Computed values

Task: estimate the TASK result for indium substituting for hafnium near the interface of amorphous HfO₂ on amorphous In₃GaZn₂O₈ (within a-HfO₂, 2.1 Å beyond interface 2, first shell of 7 O) (remark: one site in one model; the glass itself may hold the carrier; involves a charge at which the stack's own anions bond to each other; the same calculation in HSE06 missed its lab check).
Answer: thermodynamic transition level ε(+1/-1) relative to the valence band maximum of amorphous In₃GaZn₂O₈ 0.23 eV